Computed values

CSi₇ (space group R3) by DFT-PBE → electronic DOS in a window of about ±0.2 eV centered on the Fermi energy 0.131 states/eV per atom
niobium nitride (space group P6₃mc), at a pressure of 6 GPa by BLYP → electronic DOS in a window of about ±0.2 eV centered on the Fermi energy 0.304 states/eV per atom, mean magnitude of the group velocity on the Fermi surface 3.184 10⁵ m/s
HfV₃C₄ (space group C2/m) by revPBE → electronic DOS in a window of about ±0.2 eV centered on the Fermi energy 0.504 states/eV per atom
TiTaO4 (space group Cmmm) by RPBE → electronic DOS in a window of about ±0.2 eV centered on the Fermi energy 0.522 states/eV per atom, electron spin polarization in an energy window around EF 69.64 %, largest atomic spin magnetic moment 0.572 Bohr magnetons
NaCu₄Bi₂ (space group R3̄m) by DFT-PBE → electronic DOS in a window of about ±0.2 eV centered on the Fermi energy 0.366 states/eV per atom
stannite CFTS, [110] axis strained uniaxially by +4.5% by RPBE → electronic DOS in a window of about ±0.2 eV centered on the Fermi energy 0.297 states/eV per atom, electron spin polarization in an energy window around EF -57.48 %, largest atomic spin magnetic moment 3.185 Bohr magnetons
WMo₂ (space group Fmmm) by TPSS → electronic DOS in a window of about ±0.2 eV centered on the Fermi energy 0.559 states/eV per atom, mean magnitude of the group velocity on the Fermi surface 7.384 10⁵ m/s
PtCu₅ (space group R3̄m) by DFT-PBE → electronic DOS in a window of about ±0.2 eV centered on the Fermi energy 0.433 states/eV per atom
ThSbTe (space group P4/nmm) by DFT-r2SCAN → electronic DOS in a window of about ±0.2 eV centered on the Fermi energy 0.439 states/eV per atom, G_VRH 35.86 GPa, Hill-averaged Young's modulus 92.41 GPa, elastic modulus C11 107.7 GPa, elastic modulus C12 63.23 GPa, elastic modulus C13 47.97 GPa
LaZr₃Si₄ (space group Pm), -2.25% (001) biaxial strain, out-of-plane dimension fixed by DFT-r2SCAN → electronic DOS in a window of about ±0.2 eV centered on the Fermi energy 0.404 states/eV per atom, strain energy per atom 18.16 meV per atom, average in-plane normal stress (+ tensile, − compressive) -6.906 GPa
Hg2AsF (space group P-6m2) by LAK → electronic DOS in a window of about ±0.2 eV centered on the Fermi energy 0.256 states/eV per atom, mean magnitude of the group velocity on the Fermi surface 6.323 10⁵ m/s
AgAu₄Sb (space group P6̄m2) by DFT-PBE → electronic DOS in a window of about ±0.2 eV centered on the Fermi energy 0.318 states/eV per atom
PtCu₄ (space group R3̄m), (0001)-plane biaxial strain: +1.5% by rSCAN → electronic DOS in a window of about ±0.2 eV centered on the Fermi energy 0.331 states/eV per atom
CrNbCSi (space group R3m), (0001)-plane biaxial strain: -1.6% by DFT-PBEsol → electronic DOS in a window of about ±0.2 eV centered on the Fermi energy 0.929 states/eV per atom, mean magnitude of the group velocity on the Fermi surface 2.663 10⁵ m/s, electron spin polarization in an energy window around EF -7.63 %, largest atomic spin magnetic moment 0.180 Bohr magnetons, strain energy per atom 5.943 meV per atom, average in-plane normal stress (+ tensile, − compressive) -4.878 GPa
Pb2SnHgTe4 (space group P4/mmm), +4.5% biaxial strain in the (110) plane, other dimensions held by DFT-PBEsol → electronic DOS in a window of about ±0.2 eV centered on the Fermi energy 0.351 states/eV per atom, strain energy per atom 39.05 meV per atom, average in-plane normal stress (+ tensile, − compressive) 3.756 GPa
Ag₅CuSn₂ (space group Pmm2) by DFT-PBE → electronic DOS in a window of about ±0.2 eV centered on the Fermi energy 0.289 states/eV per atom
PdPtSn₂ (space group Pmn2₁), in the PdNiSn₂ lattice by DFT-PBEsol → electronic DOS in a window of about ±0.2 eV centered on the Fermi energy 0.225 states/eV per atom
Re₂Pt₂SnSb (space group R3m), in the Mn₂Pt₂SnSb lattice by DFT-PBEsol → electronic DOS in a window of about ±0.2 eV centered on the Fermi energy 1.211 states/eV per atom, electron spin polarization in an energy window around EF 17.30 %, largest atomic spin magnetic moment 1.180 Bohr magnetons
CaZrPd₄P₄ (space group C2/m), (100)-plane biaxial strain: +0.5% by LAK → electronic DOS in a window of about ±0.2 eV centered on the Fermi energy 0.301 states/eV per atom
Sr₂ZrRuO₆ (space group Pmm2) by DFT-PBEsol (remark: doubtful: the run may have ended in a false, metastable or unconverged electronic or spin state) → electronic DOS in a window of about ±0.2 eV centered on the Fermi energy 0.518 states/eV per atom, largest atomic spin magnetic moment 0.001 Bohr magnetons
Nb (space group Im-3m) by DFT-PBE → electronic DOS in a window of about ±0.2 eV centered on the Fermi energy 1.565 states/eV per atom, mean magnitude of the group velocity on the Fermi surface 5.440 10⁵ m/s
RuPt (space group P4/mmm), (001)-plane biaxial strain: +0.8% by rSCAN → electronic DOS in a window of about ±0.2 eV centered on the Fermi energy 1.341 states/eV per atom, mean magnitude of the group velocity on the Fermi surface 4.851 10⁵ m/s
Ge2V2Te5 (space group P-3m1) by rev-vdW-DF2 → electronic DOS in a window of about ±0.2 eV centered on the Fermi energy 0.846 states/eV per atom, electron spin polarization in an energy window around EF 95.22 %, largest atomic spin magnetic moment 2.043 Bohr magnetons
PtPdGeSi (space group Pm), +3% (010) biaxial strain, out-of-plane dimension fixed by vdW-DF-cx → electronic DOS in a window of about ±0.2 eV centered on the Fermi energy 0.271 states/eV per atom